DFT results

Within rev-vdW-DF2//r2SCAN+rVV10, the reaction O-Ta(NMe2)4* + O3 → O-Ta(NMe2)3(NMeCH2-OOOH)* (oxidant's insertion; following O-H* + Ta(NMe2)5 → O-Ta(NMe2)4* + HNMe2; the grafted Ta is bonded to one O of the surface) on α-cristobalite SiO2(101) with 4.9 single Si-OH groups per nm² (slab model with a 1.63 nm² lateral cell) (remark: not checked against measurements; a higher saddle may lie on the way; a spin crossing wasn't calculated; an electron probably moves on adsorption; its electronic state is in doubt; one determinant describes ozone poorly; the surface has already gained unpaired spins) is found to have a forward activation energy, maximum minimum-to-transition-state rise of 0.42 eV.
The reaction N-H* + N-Mg(C5H5)* → (N)2Mg* + CpH (later ligand exchange; following N-H* + MgCp2 → N-Mg(C5H5)* + CpH; the grafted Mg is bonded to one N and two NH2 of the surface) on β-Si3N4(0001) with 6.0 NH2 and 6.0 NH per nm² (1.50 nm² cell) was studied in HSE06-D3(BJ)//r2SCAN+rVV10 (remark: r2SCAN+rVV10 missed its lab check on barriers), where its energy barrier equals 1.61 eV, its reverse activation energy relative to the adsorbed products equals 0.30 eV and its overall barrier Eb (biggest climb from any state to a downstream state, up to and including desorption) equals 1.94 eV.
The reaction O-H* + O-SiH3* → (O)2SiH2* + H2 (later ligand exchange; following O-H* + SiH3(NiPr2) → O-SiH3* + HNiPr2; the grafted Si is bonded to one O of the surface) on OH- and H-passivated Si(100)-2×1 with one of each per dimer, lined up on opposite sides of the dimer row (simulation box cross-sectional area: 1.18 nm2) was studied in rev-vdW-DF2//r2SCAN+rVV10 (remark: r2SCAN+rVV10 missed its lab check on barriers; may be largely strain), where its energy barrier equals 1.54 eV and its reverse activation energy relative to the adsorbed products equals 2.19 eV.
Within r2SCAN+rVV10, the etch step Br2(g) → Br (on a further Ge) + Br (on the site's own Ge), with the surface's Ge-Ge and Ge-Ge (the named bond) parted, and Ge-H formed (the first reaction of Br2 near the Ge-Ge back bond of (*Ge)3GeH) on H/Ge(111) at a coverage of one H on every top-layer Ge atom (simulation box with 1.25 nm² in-plane area) (remark: this method missed its lab check on barriers; a lower path may exist; another bond may react more easily) is found to have an activation energy from the adsorbed state of 0.71 eV, a ΔETS vs. isolated reactants of 0.30 eV, a backward activation energy Ea,b of 0.81 eV and an effective activation energy Ea,eff (greatest rise from any state to any later state) of 0.71 eV.
The reaction O-GaEt2* + H2O → O-GaEt(OH)* + C2H6 (co-reactant's ligand exchange; following O-H* + GaEt3 → O-GaEt2* + C2H6; the grafted Ga is bonded to one O and one OH of the surface) on hydroxylated monoclinic HfO2(-111), with 2.3 terminal OH and 2.3 bridging OH per nm² (1.31 nm² cell) was studied in r2SCAN+rVV10 (remark: this method missed its lab check on barriers; a higher saddle may lie on the way; the barrier may be largely the molecule's release from another site; the saddle covers only a later part of the step), where its activation energy from the adsorbed state equals 1.35 eV and its energy of the transition state above the separated reactants equals -0.09 eV.
Within HSE06-D3(BJ)//r2SCAN+rVV10, the etch step H(g) → H (on the site's neighbour Si), with the surface's Si-Si parted (the first reaction of H• near the Ge-Si back bond of (*Ge)(*Si)(*SiCl)GeCl) on Si0.5Ge0.5(100)-(2×1), with one Cl on each dimer atom (near the site: one Si that starts bonded to Si at 2.35, Si at 2.37, Si at 2.38 and Ge at 2.41 Å, 1.22 nm² cell) (remark: this method missed its lab check on barriers; another bond may react more easily; one random arrangement of the alloy; semilocal DFT tends to lower or remove radicals' barriers; the saddle may be that of another motion) is found to have an activation energy from the adsorbed state of 0.07 eV, a ΔETS vs. isolated reactants of 0.04 eV, a backward activation energy Ea,b of 1.00 eV and an effective activation energy Ea,eff (greatest rise from any state to any later state) of 0.07 eV.